Computed values

Task: estimate the HSE06 result for interstitial O near the a-Al2O3/a-InGaZnO4 interface (1.5 Å into the amorphous InGaZnO4 from interface 1, bonded to 1 O at charge +2, bonded to 1 Al + 1 Ga at charge -2) (remark: one site in one model; a metastable level; the glass itself may hold the carrier; includes a wider rearrangement of the stack; not converged with the cell's size; its depth differs with its charge; this method missed its lab check).
Answer: (0/-1) charge transition level above the VBM of amorphous InGaZnO4 2.34 eV, (0/-1) charge transition level below the CBM of amorphous InGaZnO4 0.28 eV, (0/-1) charge transition level above the VBM of amorphous Al2O3 1.94 eV and (0/-1) charge transition level below the CBM of amorphous Al2O3 3.50 eV

Q: What does r2SCAN ΔSCF on r2SCAN+rVV10 geometries give for an N atom (bonded to 2 C, and to Ru of the surface) of intact adsorbed pyridine on Ru(0001) with one hcp-bound O atom per four top-layer Ru atoms (2×2 periodicity) (coverage 0.99 per nm²) (remark: not checked against measurements)?
A: The core-level N 1s binding-energy shift (relative to N bonded to 2 C in gaseous pyridine, after adding the adsorbate-free surface's work function) is -0.14 eV, the initial-state part of the N 1s shift (relative to N bonded to 2 C in gaseous pyridine, after adding the adsorbate-free surface's work function) is 2.82 eV and the final-state (screening) part of the N 1s shift (relative to N bonded to 2 C in gaseous pyridine, after adding the adsorbate-free surface's work function) is -2.96 eV.

Q: What does r2SCAN give for an O atom (bonded to 1 In and 2 Ga; 3.18 Å from the defect) at an O vacancy holding one H (charge -1; as H on metal; the missing O was bonded to 3 Ga; nearest metals Ga at 1.4 Å, Zn at 2.0 Å, Ga at 2.3 Å, Zn at 3.0 Å and Ga at 3.2 Å) in amorphous In-Ga-Zn oxide (In:Ga:Zn = 1:2:1) (remark: such values missed their lab check; a learned potential made the glass; metals trap two of the electrons, and in HSE06 such forms are almost never as stable as charge +1)?
A: The oxygen-17 quadrupolar coupling C_Q is 3.50 MHz and the asymmetry η_Q of the quadrupole coupling tensor is 0.70.

Q: What does r2SCAN give for a Ga atom (bonded to 4 O; 3.39 Å from the defect) at interstitial H (charge -1; as H on metal; nearest metals Ga at 1.5 Å, Ga at 2.8 Å, Ga at 3.1 Å, Ga at 3.3 Å and In at 3.4 Å) in amorphous oxide of In and Ga in the atomic ratio 1:5 (remark: not checked against measurements; a learned potential made the glass; usually not the lowest form at this charge; without the cell's charged background, about 0.2 eV higher per unit of positive charge; with the core hole its sign may differ)?
A: The Ga 1s binding energy shift in the initial-state approximation, relative to the Ga mean in the pristine film is 0.04 eV and the initial-state Ga 1s core-level shift (CLS) from the same atom's binding energy in the pristine structure is 0.03 eV.

Task: estimate the r2SCAN+rVV10 result for a single W adatom on Re(0001).
Answer: closest Re separation at the energetically most favourable adsorption site 2.42 Å, perpendicular height over the clean surface's highest atom, in the most favorable site 1.86 Å, Bader charge in the ground-state adsorption site 0.21 e, absolute value of the Hirshfeld-projected spin moment on the adatom, most stable site 0.00 μB and ΔE_hcp-fcc -0.213 eV

Task: estimate the PBE0-D3(BJ) result for the gas-phase reaction CH3N(CH3)CHO → HN(CH3)2 + CO.
Answer: ν‡ (magnitude of the imaginary frequency) 1862 cm^-1, TS C···H distance (bond cleavage) 1.258 Å, TS C···N distance (bond cleavage) 1.683 Å and d_TS(N-H), forming bond 1.329 Å

Q: What does LDA give for the wurtzite polymorph of Al0.75Sc0.25N with P substituting for 8.33 of every 100 anions (stress-free, one quasi-random Al36Sc12P4N44 cell) (remark: the same calculation in r2SCAN+rVV10 missed its lab check)?
A: The ordinary component of the high-frequency dielectric tensor, E ⊥ c is 5.78 and the optical dielectric constant along the c-axis is 6.32.

Q: What does r2SCAN+rVV10//rev-vdW-DF2 give for the reaction CH3CHCH2* → CH2CHCH2* + H* on Rh(111) precovered with 9.9 CO per nm² (1.01 nm² cell) (remark: the same calculation in rev-vdW-DF2 missed its lab check on clean surfaces' barriers; any barrier to entering the layer is left out; the slab's lower magnetic state isn't used)?
A: The transition-state energy relative to the gas-phase reactant is -0.49 eV.

Task: estimate the optB88-vdW//rev-vdW-DF2 result for α-quartz SiO2 (P3_221, #154) (remark: not checked against measurements).
Answer: harmonic formation enthalpy at 298 K relative to solid Si and gaseous O2 at 1 bar -2.930 eV per atom

Q: What does scalar-relativistic r2SCAN give for an isolated pair of neutral Ne and Sr atoms (lowest electronic state found, classical scattering by the repulsive part of the potential, Ne striking Sr at rest, by laboratory energy) (remark: not checked against measurements)?
A: The nuclear stopping cross-section ε_n at an incident energy of 123 eV is 118 eV Å², the nuclear stopping cross-section ε_n at an incident energy of 369 eV is 201 eV Å², the nuclear stopping cross-section ε_n at an incident energy of 1230 eV is 331 eV Å² and the nuclear stopping cross-section ε_n at an incident energy of 3691 eV is 445 eV Å².

Task: estimate the RPBE//r2SCAN+rVV10 result for the reaction SiH3CH3(g) → SiH2CH3* + H* (dissociative adsorption) at two neighbouring top atoms (bare Si and bare Si) on otherwise hydrogen-terminated Si(111) surface (1.15 nm² cell) (remark: r2SCAN+rVV10 missed its lab check on barriers).
Answer: activation energy from the adsorbed state 0.12 eV, relative energy of the transition state (zero = separated reactants) 0.19 eV, energy barrier of the reverse step 2.16 eV and ΔE‡_overall, largest rise from any state to a subsequent one 0.19 eV

Task: estimate the r2SCAN result for an O atom (bonded to 3 Ga at 1.80 to 1.88 Å) in amorphous Ga-Zn oxide (Ga:Zn = 1:1) (defect-free, quenched sample 2) (remark: such values missed their lab check; a learned potential made the glass).
Answer: oxygen-17 quadrupolar coupling C_Q 4.58 MHz and asymmetry η_Q of the quadrupole coupling tensor 0.39

Task: estimate the ωB97M-V//ωB97X-D3(BJ) result for gaseous AlH2(iPr) (name: dihydrido(isopropyl)aluminium).
Answer: C 2p character of the orbital vacated on vertical ionization 55 %, H 1s character of the orbital vacated on vertical ionization 28 %, Al 3p character of the orbital vacated on vertical ionization 12 % and rms radius of the hole orbital for vertical ionization 1.9 Å

Q: What does transition-state theory on rev-vdW-DF2//r2SCAN+rVV10 give for the reaction O-H* + Ru(EtCp)2 → O-Ru(EtCp)* + EtCpH (Ru(EtCp)2 = bis(ethylcyclopentadienyl)ruthenium) at a full inhibitor layer of butanethiol (bound by BuSH + OH* → C4H9S* + H2O; 3.0 per nm²), less one molecule per cell, on hydroxylated monoclinic ZrO2(-111), with 4.5 bridging OH per nm² (1.33 nm² cell, gas at 10 Pa) (remark: not checked against measurements; from a constrained structure, not a true saddle; other bonds change too; with estimated vibrations)?
A: The common logarithm of the net per-site reaction rate in s⁻¹ at 150 °C, competition from other reactions ignored is -20.9, the common logarithm of the net per-site reaction rate in s⁻¹ at 250 °C, competition from other reactions ignored is -17.3 and the common logarithm of the net per-site reaction rate in s⁻¹ at 350 °C, competition from other reactions ignored is -14.8.

Q: What does r2SCAN give for an O atom (bonded to 1 In and 3 Zn at 1.92 to 2.24 Å) in amorphous InGaZnO4 (defect-free, quenched sample 1) (remark: such values missed their lab check; a learned potential made the glass)?
A: The oxygen-17 quadrupolar coupling C_Q is -1.73 MHz and the asymmetry η_Q of the quadrupole coupling tensor is 0.48.

Q: What does r2SCAN give for a Zn atom (bonded to 4 O; 3.62 Å from the defect) at an O vacancy (charge 0; the missing O was bonded to 2 In and 2 Zn; nearest metals In at 1.4 Å, Zn at 2.1 Å, In at 2.7 Å, Zn at 3.2 Å and Zn at 3.3 Å) in amorphous In-Zn oxide (In:Zn = 1:3) (remark: not checked against measurements; a learned potential made the glass; includes a lasting rearrangement of the glass; with the core hole its sign may differ)?
A: The Zn 1s binding energy shift in the initial-state approximation, relative to the Zn mean in the pristine film is -0.04 eV and the initial-state Zn 1s core-level shift (CLS) from the same atom's binding energy in the pristine structure is -0.03 eV.

Task: estimate the r2SCAN result for amorphous SiO2 with one added In atom (charge +1, Fermi level at mid-gap, mean over cells' lowest sites) (remark: not checked against measurements; a learned potential made the glass).
Answer: E_sol (ref. bulk In) 0.44 eV and formation energy with μ_In set to the energy of an isolated In atom -1.96 eV

Task: estimate the HSE06 (relaxed in HSE06) result for V_O defect in amorphous In-Zn oxide, In/Zn = 1/5 (150-atom sample no. 5, Fermi level at the conduction band minimum, against ½O2) (remark: a learned potential made the glass; not checked against measurements; the highest saddle's energy is only estimated).
Answer: E_form,min + E_mig (long-range), charge +2 3.61 eV

Q: What does r2SCAN give for wurtzite AlN with Zn on 8.33% of the cation sites and Ti on 8.33% of the cation sites ((0001) film at -3% biaxial strain, one quasi-random Al40Zn4Ti4N48 cell) (remark: the same calculation in r2SCAN+rVV10 missed its lab check)?
A: The electromechanical coupling coefficient k_t² is 2.7 %.

Q: What does r2SCAN+rVV10 give for WF6(ads) on clean Al(111) (coverage 0.91 per nm², intact) (remark: this method missed its lab check; partly dissociated, with a bond stretched by over 18%; at best metastable, as a reacted form is lower in r2SCAN+rVV10)?
A: The binding energy to the surface (negative if bound) is -1.38 eV.

Task: estimate the r2SCAN+rVV10//rev-vdW-DF2 result for AlH2(ads) → AlH(ads) + H(ads) on Al-terminated RuAl(100) (remark: this method puts whole depositions too far uphill).
Answer: reaction energy for separately adsorbed reactants and products 0.71 eV

Q: What does r2SCAN with spin–orbit coupling give for B1 Pd2 (Pnnm, #58) (remark: not checked against measurements)?
A: The aa component of the squared intraband plasma frequency, (ħω_p,aa)² is 34.9 eV², the squared Drude plasma frequency (ħω_p)² along b is 48.3 eV² and the (ħω_p,c)² is 16.9 eV².

Q: What does detailed balance with unit sticking on r2SCAN+rVV10//rev-vdW-DF2 give for Al(CH3CH(CH2)CH3)F2 adsorbed on Al/Co-terminated CoAl(110) (remark: the same calculation in rev-vdW-DF2 missed its lab check on binding energies; the slab's lower magnetic state isn't used)?
A: The base-10 logarithm of the desorption rate constant in s⁻¹ at 200 °C is -3.3, the base-10 logarithm of the desorption rate constant in s⁻¹ at 300 °C is 0.5 and the base-10 logarithm of the desorption rate constant in s⁻¹ at 400 °C is 3.1.

Q: What does LAK on r2SCAN geometries give for a Zn atom (neighbours O at 1.90, 1.92 and 1.94 Å; nearest metal In at 2.64 Å; 3.81 Å from the defect) at an O vacancy (charge +1; the missing O was bonded to 3 In and 1 Zn; nearest metals In at 2.3 Å, In at 2.4 Å, Zn at 2.5 Å, In at 2.8 Å and Ga at 3.0 Å) in amorphous 2:1:3 indium-gallium-zinc oxide (remark: not checked against measurements; a learned potential made the glass; the isotropic part lacks core polarization; this form is never the stable one in HSE06)?
A: The zinc-67 isotropic hyperfine constant is 16.9 MHz, the principal ⁶⁷Zn HFCC (smallest in magnitude) is 2.8 MHz, the principal value of A(⁶⁷Zn) with the second-largest magnitude is 9.7 MHz and the zinc-67 principal hyperfine parameter A of largest magnitude is 38.2 MHz.